Computed values

DFT-r2SCAN run on C in place of Si at the interface of Ti5Si3(0001) on Si(111), 1.95×10¹⁴ per cm² (remark: another sort of site lies lower; the contact is strongly strained; the reference site may not be converged; a lone dopant may differ; an idealized interface; this method failed its lab check) finished: energy of segregation from the silicon interior to the interface = -2.72 eV, segregation energy from bulk Ti5Si3 = -3.45 eV, site energy inside Ti5Si3 with respect to that inside Si = 0.73 eV
DFT-HSE06 run on SiO2/Si(111):Sb_Si, interface site, graded model, sheet concentration of 1.95×10¹⁴ atoms/cm² (remark: a nearly equal site gives another shift; an idealized interface; this method failed its lab check) finished: energy of segregation from the silicon interior to the interface = 0.11 eV
DFT-HSE06 run on Sb substituting for Si at the MoSi2(110)/Si(001) interface, sheet concentration of 1.12×10¹⁴ atoms/cm² (remark: the reference site may not be converged; an idealized interface; the same calculation in r2SCAN failed its lab check) finished: energy of segregation from the silicon interior to the interface = -1.03 eV, segregation energy from bulk MoSi2 = -2.18 eV, site energy inside MoSi2 with respect to that inside Si = 1.16 eV
DFT-r2SCAN run on S_N at the Pt(311)/GaN(10-10) interface, sheet concentration of 0.67×10¹⁴ atoms/cm² (remark: the reference site may not be converged; an idealized interface; this method failed its lab check on Si and Ge) finished: segregation energy from bulk GaN = -1.80 eV
DFT-r2SCAN run on Mg in place of In at the interface of TiN(001) on InP(001), 1.43×10¹⁴ per cm² (remark: a nearly equal site gives another shift; the reference site may not be converged; a lone dopant may differ; an idealized interface; this method failed its lab check on Si and Ge) finished: segregation energy from bulk InP = -0.63 eV
DFT-HSE06 run on S-for-Ge/Si substitution at the NiSi0.5Ge0.5(10-1)/Si0.5Ge0.5(111) heterointerface, sheet concentration of 1.88×10¹⁴ atoms/cm² (remark: another sort of site lies lower; an idealized interface; the same calculation in r2SCAN failed its lab check) finished: segregation energy from bulk Si0.5Ge0.5 = -3.08 eV, segregation energy from bulk NiSi0.5Ge0.5 = -1.93 eV, ΔE for solute transfer (bulk Si0.5Ge0.5 → bulk NiSi0.5Ge0.5) = -1.16 eV, electron barrier change due to interface doping, ΦBn(doped) − ΦBn(clean) = -0.11 eV
DFT-HSE06 run on substitutional C on Ge or Si sites at the Si0.75Ge0.25/Si(001) interface, sheet concentration of 1.69×10¹⁴ atoms/cm² (remark: the alloy is an ordered stand-in) finished: energy of segregation from the silicon interior to the interface = -0.04 eV, segregation energy from bulk Si0.75Ge0.25 = -0.09 eV, site energy inside Si0.75Ge0.25 with respect to that inside Si = 0.04 eV, shift in band alignment of Si0.75Ge0.25 with respect to silicon = 0.00 eV
DFT-HSE06 run on substitutional Zn on Ge or Si sites at the Si0.75Ge0.25/Si(110) interface, sheet concentration of 1.19×10¹⁴ atoms/cm² (remark: the alloy is an ordered stand-in) finished: energy of segregation from the silicon interior to the interface = -0.27 eV, segregation energy from bulk Si0.75Ge0.25 = 0.04 eV, site energy inside Si0.75Ge0.25 with respect to that inside Si = -0.31 eV
DFT-r2SCAN run on Cl interstitial at the NiSi(001)/Si(001) interface, sheet concentration of 1.12×10¹⁴ atoms/cm² (remark: another sort of site lies lower; the contact is strongly strained; an idealized interface; this method failed its lab check) finished: energy of segregation from the silicon interior to the interface = -2.87 eV, segregation energy from bulk NiSi = -4.86 eV, site energy inside NiSi with respect to that inside Si = 1.99 eV
DFT-r2SCAN run on Cl as an interstitial at the interface of MoSi2(001) on Si(110), 0.8×10¹⁴ per cm² (remark: another sort of site lies lower; the contact is strongly strained; an idealized interface; this method failed its lab check) finished: energy of segregation from the silicon interior to the interface = -2.13 eV, segregation energy from bulk MoSi2 = -6.39 eV
DFT-HSE06 run on S substituting for Si at the WSi2(110)/Si(001) interface, sheet concentration of 1.12×10¹⁴ atoms/cm² (remark: the reference site may not be converged; an idealized interface; the same calculation in r2SCAN failed its lab check) finished: energy of segregation from the silicon interior to the interface = -2.42 eV, segregation energy from bulk WSi2 = -2.68 eV, site energy inside WSi2 with respect to that inside Si = 0.26 eV
DFT-r2SCAN run on Cl in an interstitial site at the interface of a CoSi2(001) film with a Si0.5Ge0.5(001) substrate, sheet concentration of 0.81×10¹⁴ atoms/cm² (remark: the contact is strongly strained; an idealized interface; this method failed its lab check) finished: segregation energy from bulk Si0.5Ge0.5 = -0.72 eV, segregation energy from bulk CoSi2 = -1.55 eV